Computed values

hexagonal close-packed yttrium, (0001)-plane biaxial strain: +2.4% by PET-OMat-S (machine-learned potential) (remark: without LO-TO splitting) -> highest zone-center phonon 155 cm⁻¹
TiSiC2 (space group P63mc) by PBEsol -> electron effective mass 0.35 electron masses